With PBEsol+U+SOC, we obtain for Hg2SeTe [Pmmn] (using the Sn2SeTe cell parameters) (remark: doubtful) an electronic density of states near the Fermi level (within about 0.2 eV) of 0.612 states/eV per atom.
Calculations on YNbSn [P4/nmm] with LAK yield an electronic density of states near the Fermi level (within about 0.2 eV) of 0.972 states/eV per atom.